Compound & Method & Remark & Result \\
\hline
chalcopyrite silver aluminum telluride (103)/chalcopyrite silver gallium telluride (103) stack, fit 3 & r²SCAN+rVV10 with HSE06 band edges & not checked against measurements & valence band offset ΔE_v (positive if lower in the substrate) -0.30 eV; conduction band offset ΔE_c (positive if lower in the substrate) 0.60 eV \\
a-La0.9Ti0.1O1.55 on 4H-SiC & dielectric-dependent PBE0 & a learned potential made the glass & calculated band-gap energy of the gate insulator 5.115 eV \\
P-3m1 PtSe2(0001) on Pmn21 AgCu2PS4(010) & r²SCAN+rVV10 & - & closest atomic contact across the interface 2.54 Å; potential step due to the interface dipole -0.24 eV \\
P63mc MoN(10-10) on C2/c V2Se9(110) & r²SCAN+rVV10 & this method failed a lab check: work of separation & ideal work of separation 2.25 J/m^2 \\
film of CuAu (101) on barium fluoride (110) (fluorite structure) & r²SCAN+rVV10 & this method failed a lab check: a work of adhesion's change between two substrates & ideal work of separation 0.41 J/m^2; adhesion energy W_ad (capped at twice the metal's surface energy) 0.41 J/m^2; equilibrium wetting angle θ_eq 135 degrees \\
strontium zirconate/PbTi0.25Zr0.75O3 heterojunction, strained to PbTi0.25Zr0.75O3 (001) & a dielectric-dependent hybrid + spin-orbit coupling & this method failed a lab check: barrier for electrons & conduction band offset ΔE_c (positive if lower in the first layer) -1.393 eV \\
monoclinic ScAl3N4 (010) [wurtzite (11-20)]/cubic gallium arsenide (110) stack & r²SCAN+rVV10 with HSE06 band edges & - & valence band offset ΔE_v (positive if lower in the substrate) -2.18 eV; conduction band offset ΔE_c (positive if lower in the substrate) 1.55 eV \\
hexagonal SrCuAs (10-12)/olivine-type beryllium aluminate (100) stack & r²SCAN+rVV10 & - & ideal work of separation 2.20 J/m^2; closest atomic contact across the interface 2.35 Å; potential step due to the interface dipole 0.14 eV \\
film of chromium (110) on Sr-terminated strontium zirconate (010) (orthorhombic perovskite structure) & r²SCAN+rVV10 & - & interlayer distance at the interface 2.39 Å \\
cubic barium selenide (100)/orthorhombic antiperovskite Ba3GeO (010) stack & r²SCAN+rVV10 with HSE06 band edges & - & valence band offset ΔE_v (positive if lower in the substrate) -2.69 eV; conduction band offset ΔE_c (positive if lower in the substrate) -0.61 eV \\
crystalline WN on amorphous ZrO2 with 7 O/nm² between them & r2SCAN & a learned potential made the glass & work function of the metal surface exposed by separating the interface 6.489 eV \\
bilayer with MoSSe on top of palladium diselenide & r²SCAN+rVV10 with HSE06 band edges & - & conduction band offset ΔE_c (positive if lower in the bottom layer) 0.049 eV \\